Simulation summary

* CuRhF₆ [R-3]: DFT (r2SCAN) bulk modulus K 55 GPa
* AgAlSiS₄ [I-4]: DFT (r2SCAN) bulk modulus K 44 GPa
* Pt₃AlO₈ [R-3m]: r²SCAN+rVV10 bulk modulus K 88 GPa
* C₂₀H₁₆N₄O₁₆Pr₂ [P-1]: r²SCAN+rVV10 bulk modulus K 39 GPa